Computed values

Bi2O2BrI [P4mm, No. 99] was studied in PET-OMat-S+D3(BJ) (machine-learned potential), where its lowest ω_opt(Γ) (< 0 if imaginary) equals 56.10 1/cm.
Within r2SCAN, Al3InP3Sb [Pmm2, No. 25] is found to have a volume per atom of 24 A^3/atom.
Within PBEsol, B2S2Te9 [C2, No. 5] (remark: doubtful: it includes the strain energy of another functional's geometry) is found to have a formation enthalpy of 0.3 eV per atom.
Within r2SCAN, La4Pt3O8 [I4/mmm] (on the lattice of La4Ni3O8) is found to have a lowest ω_opt(Γ) (< 0 if imaginary) of -116.4 1/cm.